Simulation summary

r2SCAN meta-GGA predicts that B on Si's site with added H near the interface of pseudomorphic Si0.75Ge0.25 on Si(001) (in the silicon, 0.7 Å away from interface 1) (remark: one site in one model; not checked against measurements) has a binding energy (positive if bound) relative to a free H atom (Fermi level at the VBM of Si0.75Ge0.25) of 1.89 eV, a binding energy (positive if bound) relative to a free H atom (Fermi level at mid-gap of Si0.75Ge0.25) of 1.60 eV and a binding energy (positive if bound) relative to a free H atom (Fermi level at the CBM of Si0.75Ge0.25) of 1.32 eV.